{"compound": "Ti2IrPd", "space_group": "Fm-3m, #225", "method": "r²SCAN", "average Ti Bader charge [e]": 1.51, "average Ir Bader charge [e]": -1.98, "average Pd Bader charge [e]": -1.03}